Simulation summary

K6AuI5 (space group C2/m, #12) by r2SCAN+rVV10 => nearest neighbours (K–Au) 3.39 Å, nearest neighbours (K–I) 3.47 Å
TlCa3Fe2O8 (space group Pmm2, #25) by r2SCAN+U => nearest neighbours (Fe–O) 1.87 Å, nearest neighbours (Tl–O) 2.07 Å, nearest neighbours (Ca–O) 2.45 Å
Li5S2Cl (space group P21/c) by r2SCAN => nearest neighbours (Li–S) 2.38 Å, nearest neighbours (Li–Cl) 2.39 Å
NiRuRh2 (space group Pmmm, #47) by r2SCAN => nearest neighbours (Rh–Rh) 2.58 Å, nearest neighbours (Ni–Rh) 2.62 Å, nearest neighbours (Ni–Ru) 2.62 Å
Zn2PuBr8 (space group C2/m, #12) by r2SCAN+rVV10 => nearest neighbours (Zn–Br) 2.29 Å, nearest neighbours (Pu–Br) 2.78 Å
KTl2SrBr5 (space group Cmc21, #36) by r2SCAN+rVV10 => nearest neighbours (Sr–Br) 3.01 Å, nearest neighbours (K–Br) 3.08 Å, nearest neighbours (Tl–Br) 3.23 Å
SrMg2Sn2 (space group P4/nmm, #129) by r2SCAN => nearest neighbours (Mg–Sn) 2.76 Å, nearest neighbours (Sn–Sn) 2.86 Å, nearest neighbours (Sr–Mg) 3.62 Å, nearest neighbours (Sr–Sn) 3.65 Å
Sr2AuZn7 (space group P-4m2, #115) by r2SCAN => nearest neighbours (Zn–Zn) 2.56 Å, nearest neighbours (Au–Zn) 2.60 Å, nearest neighbours (Sr–Zn) 3.35 Å
CaPdSi (space group Imm2, #44) by r2SCAN => nearest neighbours (Pd–Si) 2.52 Å, nearest neighbours (Ca–Pd) 2.98 Å, nearest neighbours (Ca–Si) 2.98 Å
K2PaIr3O12 (space group C2, #5) by r2SCAN => nearest neighbours (Ir–O) 1.89 Å, nearest neighbours (Pa–O) 2.13 Å, nearest neighbours (K–O) 2.84 Å
CaCr2Al10 (space group P4/nmm, #129) by r2SCAN => nearest neighbours (Cr–Al) 2.56 Å, nearest neighbours (Al–Al) 2.64 Å, nearest neighbours (Ca–Al) 3.18 Å
CsNaFe9(PO4)6F2 (space group P-1, #2) by r2SCAN+U => nearest neighbours (P–O) 1.52 Å, nearest neighbours (Fe–O) 1.99 Å, nearest neighbours (Fe–F) 2.15 Å, nearest neighbours (Na–O) 2.50 Å, nearest neighbours (Cs–O) 3.14 Å
RbCuSbCl6 (space group P1, #1) by r2SCAN+rVV10 => nearest neighbours (Cu–Cl) 2.24 Å, nearest neighbours (Sb–Cl) 2.44 Å, nearest neighbours (Rb–Cl) 3.14 Å
α-rubidium oxalate by r2SCAN => nearest neighbours (C–O) 1.26 Å, nearest neighbours (Rb–O) 2.84 Å
γ-alane by r2SCAN => nearest neighbours (Al–H) 1.68 Å
AgUBr6 (space group C2, #5) by r2SCAN+rVV10 => nearest neighbours (U–Br) 2.68 Å, nearest neighbours (Ag–Br) 2.74 Å
IrPt2Sn4 (space group R-3m, #166) by r2SCAN => nearest neighbours (Pt–Sn) 2.65 Å, nearest neighbours (Ir–Sn) 2.74 Å
BaCeNiS3 (space group Cmcm, #63) by r2SCAN => nearest neighbours (Ni–S) 2.29 Å, nearest neighbours (Ce–S) 2.72 Å, nearest neighbours (Ba–S) 3.14 Å
SrNiCo2F8 (space group P2/m, #10) by r2SCAN+U => nearest neighbours (Co–F) 2.00 Å, nearest neighbours (Ni–F) 2.00 Å, nearest neighbours (Sr–F) 2.34 Å
CaRhGaGe2 (space group I-4m2, #119) by r2SCAN => nearest neighbours (Ga–Ge) 2.52 Å, nearest neighbours (Rh–Ge) 2.52 Å, nearest neighbours (Ca–Ge) 3.16 Å
Mn2Ni3Ge (space group R-3m, #166) by r2SCAN => nearest neighbours (Ni–Ge) 2.33 Å, nearest neighbours (Mn–Mn) 2.74 Å
CoInCr4Se8 (space group F-43m, #216) by r2SCAN => nearest neighbours (Co–Se) 2.44 Å, nearest neighbours (Cr–Se) 2.55 Å, nearest neighbours (In–Se) 2.57 Å
Rb2MnI4 (space group P21/m, #11) by r2SCAN+U+rVV10 => nearest neighbours (Mn–I) 2.69 Å, nearest neighbours (Rb–I) 3.63 Å
MnFePd6 (space group P4/mmm, #123) by r2SCAN => nearest neighbours (Fe–Pd) 2.72 Å, nearest neighbours (Pd–Pd) 2.72 Å, nearest neighbours (Mn–Pd) 2.74 Å